First-principles data

Within r2SCAN meta-GGA, Sn diffusion along the coincident-site Cu(111)/Al$_2$O$_3$(0001) heterointerface (Al-terminated α-Al$_2$O$_3$) (13:4 surface unit cells, twist angle 13.9°, in-plane strain in Al$_2$O$_3$ of -4.2% and -4.2%) (remark: this method missed its lab check; an idealized interface; metastable, as the host can rebuild around the defect; the cell's two interfaces act on each other across the thin layer) is found to have a relative energy of the Sn interstitial or interstitialcy, referenced to the most stable Sn state there of 0.97 eV.